Computed values

With HSE06, we obtain for polar orthorhombic HfO$_{2}$ (space group Pca2_1) with 3.12% of the cations replaced by La and 3.12% by Ta (stress-free, one quasi-random Hf30LaTaO64 cell) (remark: not checked against measurements) a mean optical dielectric constant of 4.44.